optB86b-vdW gives K3GdF6 (potassium gadolinium fluoride) (P21/c) (remark: without LO-TO splitting) a highest optical phonon frequency at Γ of 451 cm⁻¹.